ωB97M-V/SMD//B3LYP-D4 run on second TS in the aqueous V-O bond-breaking reaction between HF and the VO(OH)2-OVO(OH)2 cluster model of V2O5, 3 further explicit waters, etchant at 1 mol/L, a path on which the metal first binds the new group; at this point: H transfer finished: bond order (Wiberg) of the V–O linkage to the departing fragment = 0.62, q_IAO(central V) = 1.50 e, IAO partial charge of the leaving oxygen atom = -0.80 e